First-principles data

Ca2Bi2O5 (space group P-1, no. 2), conduction electrons
functional: r2SCAN + spin-orbit coupling
thermoelectric power at 900 K and a carrier density of 1e+18 cm⁻³: -695 μV K⁻¹
thermoelectric power at 900 K and a carrier density of 1e+19 cm⁻³: -497 μV K⁻¹
thermoelectric power at 900 K and a carrier density of 1e+20 cm⁻³: -297 μV K⁻¹
thermoelectric power at 900 K and a carrier density of 1e+21 cm⁻³: -94 μV K⁻¹

orthorhombic LiGaS2, conduction electrons
functional: r2SCAN + spin-orbit coupling
thermoelectric power at 900 K and a carrier density of 1e+18 cm⁻³: -708 μV K⁻¹
thermoelectric power at 900 K and a carrier density of 1e+19 cm⁻³: -511 μV K⁻¹
thermoelectric power at 900 K and a carrier density of 1e+20 cm⁻³: -324 μV K⁻¹
thermoelectric power at 900 K and a carrier density of 1e+21 cm⁻³: -163 μV K⁻¹

Tl2HgSnSe4 (space group I-42m, no. 121), holes
functional: r2SCAN + spin-orbit coupling
remark: The undoped crystal's own electrons and holes change the coefficient by 10 μV/K or more up to 10¹⁹ per cm³ at 900 K, and the second set's often at heavier doping and lower temperature too. Those values hang on the gap, and on giving electrons and holes the same relaxation time. r2SCAN usually makes a gap too narrow. HSE06 gives these bands a gap of 0.91 eV
thermoelectric power at 900 K and a carrier density of 1e+18 cm⁻³: 171 μV K⁻¹
thermoelectric power at 900 K and a carrier density of 1e+19 cm⁻³: 356 μV K⁻¹
thermoelectric power at 900 K and a carrier density of 1e+20 cm⁻³: 180 μV K⁻¹
thermoelectric power at 900 K and a carrier density of 1e+21 cm⁻³: 56 μV K⁻¹

paraelectric Sn2P2S6, conduction electrons
functional: r2SCAN + spin-orbit coupling
thermoelectric power at 900 K and a carrier density of 1e+18 cm⁻³: -633 μV K⁻¹
thermoelectric power at 900 K and a carrier density of 1e+19 cm⁻³: -435 μV K⁻¹
thermoelectric power at 900 K and a carrier density of 1e+20 cm⁻³: -240 μV K⁻¹
thermoelectric power at 900 K and a carrier density of 1e+21 cm⁻³: -78 μV K⁻¹

Ba2PtH6 (space group Cmce, no. 64), conduction electrons
functional: r2SCAN + spin-orbit coupling
thermoelectric power at 900 K and a carrier density of 1e+18 cm⁻³: -703 μV K⁻¹
thermoelectric power at 900 K and a carrier density of 1e+19 cm⁻³: -505 μV K⁻¹
thermoelectric power at 900 K and a carrier density of 1e+20 cm⁻³: -310 μV K⁻¹
thermoelectric power at 900 K and a carrier density of 1e+21 cm⁻³: -139 μV K⁻¹

La2Be2GeO7 (space group P-42_1m, no. 113), holes
functional: r2SCAN + spin-orbit coupling
thermoelectric power at 900 K and a carrier density of 1e+18 cm⁻³: 754 μV K⁻¹
thermoelectric power at 900 K and a carrier density of 1e+19 cm⁻³: 556 μV K⁻¹
thermoelectric power at 900 K and a carrier density of 1e+20 cm⁻³: 358 μV K⁻¹
thermoelectric power at 900 K and a carrier density of 1e+21 cm⁻³: 169 μV K⁻¹

InAl3P4 (space group P-43m), electrons
functional: r2SCAN + spin-orbit coupling
thermoelectric power at 900 K and a carrier density of 1e+18 cm⁻³: -660 μV K⁻¹
thermoelectric power at 900 K and a carrier density of 1e+19 cm⁻³: -462 μV K⁻¹
thermoelectric power at 900 K and a carrier density of 1e+20 cm⁻³: -269 μV K⁻¹
thermoelectric power at 900 K and a carrier density of 1e+21 cm⁻³: -108 μV K⁻¹

Ca4GeN4 (space group P2_1/c, no. 14), conduction electrons
functional: HSE06 + spin-orbit coupling
thermoelectric power at 900 K and a carrier density of 1e+18 cm⁻³: -516 μV K⁻¹
thermoelectric power at 900 K and a carrier density of 1e+19 cm⁻³: -320 μV K⁻¹
thermoelectric power at 900 K and a carrier density of 1e+20 cm⁻³: -142 μV K⁻¹

AgHg2InS4 (space group Cm, no. 8), conduction electrons
functional: HSE06 + spin-orbit coupling
thermoelectric power at 900 K and a carrier density of 1e+18 cm⁻³: -333 μV K⁻¹
thermoelectric power at 900 K and a carrier density of 1e+19 cm⁻³: -184 μV K⁻¹
thermoelectric power at 900 K and a carrier density of 1e+20 cm⁻³: -67 μV K⁻¹

WO3 (space group P-42_1m, no. 113), conduction electrons
functional: r2SCAN + spin-orbit coupling
thermoelectric power at 900 K and a carrier density of 1e+18 cm⁻³: -631 μV K⁻¹
thermoelectric power at 900 K and a carrier density of 1e+19 cm⁻³: -433 μV K⁻¹
thermoelectric power at 900 K and a carrier density of 1e+20 cm⁻³: -237 μV K⁻¹
thermoelectric power at 900 K and a carrier density of 1e+21 cm⁻³: -68 μV K⁻¹

Cd5(BO3)3F (space group Cm, no. 8), conduction electrons
functional: HSE06 + spin-orbit coupling
thermoelectric power at 900 K and a carrier density of 1e+18 cm⁻³: -518 μV K⁻¹
thermoelectric power at 900 K and a carrier density of 1e+19 cm⁻³: -322 μV K⁻¹
thermoelectric power at 900 K and a carrier density of 1e+20 cm⁻³: -143 μV K⁻¹

Cu2MgGeTe4 (space group I-42m, no. 121), conduction electrons
functional: r2SCAN + spin-orbit coupling
remark: The undoped crystal's own electrons and holes change the coefficient by 10 μV/K or more up to 10¹⁸ per cm³ at 300 K, up to 10¹⁹ at 600 K and up to 10²⁰ at 900 K, and the second set's often at heavier doping and lower temperature too. Those values hang on the gap, and on giving electrons and holes the same relaxation time. r2SCAN usually makes a gap too narrow. HSE06 gives these bands a gap of 0.71 eV
thermoelectric power at 900 K and a carrier density of 1e+18 cm⁻³: 0 μV K⁻¹
thermoelectric power at 900 K and a carrier density of 1e+19 cm⁻³: -60 μV K⁻¹
thermoelectric power at 900 K and a carrier density of 1e+20 cm⁻³: -192 μV K⁻¹
thermoelectric power at 900 K and a carrier density of 1e+21 cm⁻³: -90 μV K⁻¹

layered perovskite Ca2Nb2O7 (space group P2_1, no. 4), conduction electrons
functional: r2SCAN + spin-orbit coupling
thermoelectric power at 900 K and a carrier density of 1e+18 cm⁻³: -724 μV K⁻¹
thermoelectric power at 900 K and a carrier density of 1e+19 cm⁻³: -526 μV K⁻¹
thermoelectric power at 900 K and a carrier density of 1e+20 cm⁻³: -329 μV K⁻¹
thermoelectric power at 900 K and a carrier density of 1e+21 cm⁻³: -145 μV K⁻¹

BaIn2(P2O7)2 (space group C2/c, no. 15), conduction electrons
functional: HSE06 + spin-orbit coupling
thermoelectric power at 900 K and a carrier density of 1e+18 cm⁻³: -548 μV K⁻¹
thermoelectric power at 900 K and a carrier density of 1e+19 cm⁻³: -351 μV K⁻¹
thermoelectric power at 900 K and a carrier density of 1e+20 cm⁻³: -167 μV K⁻¹

PbSe2 (space group Pa-3, no. 205), conduction electrons
functional: HSE06 + spin-orbit coupling
thermoelectric power at 900 K and a carrier density of 1e+18 cm⁻³: 78 μV K⁻¹
thermoelectric power at 900 K and a carrier density of 1e+19 cm⁻³: -235 μV K⁻¹
thermoelectric power at 900 K and a carrier density of 1e+20 cm⁻³: -246 μV K⁻¹
thermoelectric power at 900 K and a carrier density of 1e+21 cm⁻³: -143 μV K⁻¹

Bi4O4Se3 (space group Amm2, no. 38), holes
functional: HSE06 + spin-orbit coupling
thermoelectric power at 900 K and a carrier density of 1e+18 cm⁻³: 273 μV K⁻¹
thermoelectric power at 900 K and a carrier density of 1e+19 cm⁻³: 395 μV K⁻¹
thermoelectric power at 900 K and a carrier density of 1e+20 cm⁻³: 213 μV K⁻¹
thermoelectric power at 900 K and a carrier density of 1e+21 cm⁻³: 49 μV K⁻¹